tetragonal ordered Sr₀.₂₅Ba₀.₇₅S in P4/mmm
functional: revTPSS
harmonic mean of the directional hole effective masses: 0.589 m₀

tetragonal Pd₂YLa in P4/mmm, at the lattice parameters of LaYAg₂
functional: DFT (PBEsol)
resistivity–mean free path product in the basal plane: 9.963 10⁻¹⁶ Ω m²
ρλ along the c-axis: 11.19 10⁻¹⁶ Ω m²

orthorhombic Sn₂HfGeO₈ in Cmm2
functional: DFT-LDA
average volume per atom: 11.2 A^3/atom

tetragonal ordered Ta₀.₅Nb₂.₅Si₂ in P4/m
functional: hybrid DFT (HSE06)
heat of formation: -0.77 eV/atom

trigonal Zn₂Ag₂ZrSr in P3̄m1
functional: r2SCAN+SOC
average volume per atom: 22.0 A^3/atom

tetragonal InNaCs₂Br₂Cl₄ in I4/mmm
functional: DFT-LDA
average volume per atom: 28.9 A^3/atom

tetragonal GaCd₂CuSe₄ in I4̄, ε_biax = -1.2% in the (110) plane
functional: SevenNet-l3i5 (machine-learned potential)
average volume per atom: 25.8 A^3/atom

monoclinic PbLaO₂Cl in P2₁/m
functional: hybrid DFT (HSE06)
unit-cell edge length a: 6.996 Å
b-axis lattice constant: 4.101 Å
unit cell dimension c: 8.359 Å
theoretical density: 6.003 g/cm^3
mean nearest-neighbour (NN) spacing: 2.466 Å
β (conventional cell): 107.4 deg

WNbS2Te2 in Cm
functional: HISS+SOC
DOS near EF (about ±0.4 eV): 0.278 states/eV per atom

tetragonal Ni₂PtTi in P4/mmm
functional: hybrid DFT (HSE06)
lowest zone-centre optic mode frequency (negative when imaginary): 139.5 1/cm

tetragonal InPtRhZr in I4̄m2
functional: HSE12s
calculated band gap: 0.00 eV

rhombohedral Ba₂SbBr in R3̄m
functional: PET-OMAD-S (machine-learned potential)
average volume per atom: 40.8 A^3/atom

tetragonal NbTaAu₂Ag₄S₈ in P4̄m2, -3% (001) biaxial strain, out-of-plane dimension fixed
functional: SevenNet-0+D3(BJ) (machine-learned potential)
strain-induced change in total energy: 9.921 meV per atom
average of the two in-plane principal stresses (tension taken as positive): -2.324 GPa

tetragonal AlCuCo in I4mm, -2.4% [110] uniaxial strain
functional: DFT (PBEsol)
lowest zone-centre optic mode frequency (negative when imaginary): 203.4 1/cm

tetragonal Ga₂CdNb in P4/mmm
functional: PET-OMat-S (machine-learned potential)
remark: without LO-TO splitting
highest-frequency Γ mode without LO–TO splitting: 201 1/cm

monoclinic NbW₂Ta₂ in C2/m
functional: r2SCAN+SOC
DOS near EF (about ±0.2 eV): 0.889 states/eV per atom